DFT-PBE run on nickel monoaluminide (space group R3̄m, No. 166) finished: lattice constant a = 4.091 Å, lattice constant c = 5.007 Å, density = 5.879 g/cm³, mean distance to the nearest neighbour = 2.504 Å, mean distance from Ni to its 8 nearest neighbours = 2.505 Å [experiment: NiAl (Pm-3m): density = 5.86 g/cm³]
DFT-r2SCAN run on SrZrNi₄P₄ (space group C2/m, No. 12), neutral Ni_P (site 1 of 2), 30-atom cell, from the pure elements finished: defect formation energy = 1.60 eV
DFT-PBEsol run on ordered Al₀.₅In₀.₅ (space group R3̄m, No. 166), Zn_In, 1 in 16 (remark: doubtful: the k-mesh, or the interpolation on it, may be too coarse) finished: density of states within about 0.4 eV of the Fermi level = 0.353 states/eV per atom
PBE+D4 run on indium sesquitelluride (space group R3̄m, No. 166), freestanding sheet, 2 layers finished: cleavage energy = 0.54 J/m²
DFT-r2SCAN run on ordered W₀.₇₅Mo₀.₂₅Si₂ (space group Cmmm, No. 65), (010) face, 3.9 Å film finished: work function = 4.58 eV
DFT-HSE06 run on Si₃Ge₂Sn (space group P3m1, No. 156), (112̄0) face, 4.0 Å film, hydrogen-capped finished: electron affinity = 2.69 eV
PBE+D3(BJ) run on HfPtS₄ (space group P2/m, No. 10) finished: lattice constant a = 5.623 Å, lattice constant b = 3.596 Å, lattice constant c = 5.883 Å, density = 7.011 g/cm³, β of the conventional cell = 92.24 °, mean spacing of the layers = 5.619 Å
DFT-PBEsol run on TaRu₃ (space group Pm3̄m, No. 221), neutral v_Ru, 32-atom cell finished: density of states within about 0.4 eV of the Fermi level = 1.078 states/eV per atom
DFT-PBE run on MoGeSi (space group P21/m) finished: energy of formation = -0.31 eV per atom
PET-OMAD-S (machine-learned potential) run on zinc-blende InP (space group F-43m), (110) surface, 12.5 Å film finished: surface energy = 0.69 J/m² [experiment: surface energy = 0.86 J/m² (single crystal, (110) face, indentation bend fracture)]
DFT (LDA) run on ordered Cd₀.₂₅Hg₀.₂₅Zn₀.₅Se (space group Pm, No. 6) finished: energy of mixing from CdZnSe2 and HgZnSe2 in the R3m structure = -2.021 meV/atom
DFT (LDA) run on Sn₂CuO₃ (space group P4/nmm, No. 129) finished: density of states within about 0.4 eV of the Fermi level = 0.223 states/eV per atom